Calculated properties

According to HSE06+D3, HfSnS4 in P21/m has a mean interlayer d-spacing of 6.074 Å. At the r²SCAN+D3(BJ) level, ordered Zr0.5Ti0.5Se2 in C2/m shows a mean interlayer d-spacing of 6.102 Å. According to r²SCAN+D3(BJ), SnGeSe4 in P2/m has a mean interlayer d-spacing of 6.162 Å. According to r²SCAN+rVV10, MnSnSe4 in P2/m has a mean interlayer d-spacing of 6.068 Å.